Crystal	Space group	Functional	Net moment [μB per atom]
BaCu2Ga	#166	GGA-PBE	0.00